Simulation summary

A C atom (bonded to 3 H and N; C-N 1.44 Å; one of 2 alike) of intact adsorbed Ti(NMe2)4 on bare RuAl(110) surface (adsorbate coverage of 1.00 per nm²) was studied in r²SCAN ΔSCF on r²SCAN+rVV10 geometries (remark: its lab check passed, but had no case like this), where its Fermi-referenced C 1s XPS binding energy calibrated to a single measured peak equals 285.46 eV. Within LAK on r²SCAN geometries, an O atom (bonded to 3 Ga; 3.70 Å from the defect) at an O vacancy (charge +2; the missing O was bonded to 3 Ga; nearest metals Ga at 2.0 Å, Ga at 2.1 Å, Ga at 2.2 Å, Ga at 2.9 Å and Ga at 3.5 Å) in amorphous phase of In-Ga-Zn-O with 1:4:1 cation stoichiometry (remark: such values missed their lab check; a learned potential made the glass; includes a lasting rearrangement of the glass) is found to have a ¹⁷O QCC (C_Q) of 3.15 MHz. Within PBEsol ΔSCF on r²SCAN geometries, As on Ga's site in wurtzite GaN (space group P63mc) (charge 0, atom: N with 4 Ga at 1.87 to 2.21 Å, 2.7 Å from the defect) (remark: such values missed their lab check) is found to have a N 1s BE shift vs. pristine crystal of -1.34 eV. An O atom (bonded to 3 In at 2.03 to 2.21 Å) in amorphous In-Ga oxide (In:Ga = 3:1) (defect-free, quenched sample 3) was studied in LAK on r²SCAN geometries (remark: such values missed their lab check; a learned potential made the glass), where its ¹⁷O QCC (C_Q) equals 4.01 MHz. Within optB88-vdW//r²SCAN+rVV10, the reaction BuPO3H2 → O2P(OH)Bu* + H* (by O-H scission; BuPO3H2 = butylphosphonic acid) on bare Co(0001) (1.47 nm² cell) (remark: not checked against measurements) is found to have a ΔE, separated reactants → adsorbed products, annealed surface of -2.10 eV. Within RPBE//rev-vdW-DF2, the reaction Rh(EtCp)(cod)* + O* → Rh(EtCp)* + cyclo[CH(O)CH2CH2CHCHCH2CH2CH]* on Rh(111) (cod: 1,5-cyclooctadiene) (remark: this method puts whole depositions too far uphill) is found to have a ΔE_rxn (species adsorbed separately) of -0.07 eV. The reaction O-H* + Hf(MeCp)2Me(OMe) → O-Hf(MeCp)2(OMe)* + CH4 (Hf(MeCp)2Me(OMe) = methoxo(methyl)bis(methylcyclopentadienyl)hafnium) on OH-terminated amorphous SiO₂ (4.1 OH nm⁻²) (surface cell area 1.45 nm²) was studied in r²SCAN+rVV10 (remark: not checked against measurements; one patch of a glass that a learned potential made; the reference surface relaxed to a lower form; the slab has a lower form), where its ΔE_rxn (separated reactants → separated products) equals -2.88 eV. An N atom (in a molecule with no bond to the surface; bonded to 2 H and C; accepting an H bond from O) of intact adsorbed aniline on hydroxylated α-Al2O3(0001), with 15.3 bridging OH per nm² (coverage 0.73 per nm²) was studied in r²SCAN on r²SCAN+rVV10 geometries, where its Bader charge on N in the ground state equals -1.28 e, its final-state partial charge on N from Bader analysis, including the charge of the core hole equals -1.23 e and its core-hole-induced increase in the adsorbate's Bader electron count (overestimates CT) equals 0.07. polar orthorhombic (Pca21) HfO2 with Al on 6.25% of the cation sites and F on 3.12% of the anion sites (stress-free, one quasi-random Hf30Al2O62F2 cell, uniform polarization reversal with the polar and spacer layers swapping roles) was studied in r²SCAN (remark: not checked against measurements), where its energy barrier to polarisation reversal, ΔE_b equals 46.6 meV per formula unit, its energy difference between the reversed and initial states at fixed dopant positions equals 29.9 meV per formula unit and its P_sp (half the switching charge along c) equals 43.0 μC cm⁻². Within HSE06 on r²SCAN geometries, an O atom (bonded to 3 In and 1 Ga; 3.30 Å from the defect) at interstitial H (charge -1; as a hydroxyl; nearest metals Ga at 2.4 Å, In at 2.4 Å, Ga at 2.4 Å, In at 2.7 Å and Ga at 2.7 Å) in a-InGaO (In:Ga = 2:1) (remark: such values missed their lab check; a learned potential made the glass; the structure isn't a minimum in HSE06; metals trap two of the electrons, and in HSE06 such forms are almost never as stable as charge +1) is found to have a ¹⁷O QCC (C_Q) of 3.41 MHz. Within rev-vdW-DF2//r²SCAN+rVV10, the removal of one surface atom as Mo(g) on Mo(110) + 14.3 H/nm² (adsorbed on the bare surface) (0.84 nm² supercell) (remark: not checked against measurements; an upper bound) is found to have a ΔE_rem (minimum over sites found, any ligands supplied by the surface) of 8.37 eV. an O vacancy near the interface of a-HfO₂ on ML MoS₂ (a-HfO₂, distance to interface 1: 5.2 Å, site coordination: 4 Hf, E_F = E_VBM(ML MoS₂), reference: O₂ molecule) was studied in HISS (remark: one site in one model; a nearby site is lower; a lower state of another sort isn't counted; not converged with the cell's size; a lower structure may be missing; not checked against measurements), where its ΔE_f, charge state +2 equals 0.27 eV.